Simulation summary

Task: estimate the r2SCAN+rVV10 result for Sc2TeI4 (Im-3m).
Answer: E_f -1.38 eV/atom